DFT results

At the PET-OMAD-S (machine-learned potential) level, Pd₄S₃O in I4̄2m, #121 shows a mean atomic volume of 16.5 Å³ per atom.
According to LDA, MgSc₃O in Pm3̄m, #221 has a softest optical mode frequency at q = 0 (negative if unstable) of 200.2 cm⁻¹.
At the MS2 level, Tl2SiCl6 in Fm-3m shows a ΔEf of -1.10 eV per atom.
According to LDA, Be₄CdZn₃S₈ in P3m1, #156 (remark: doubtful: it includes the strain energy of another functional's geometry) has a ΔEf of -0.94 eV per atom.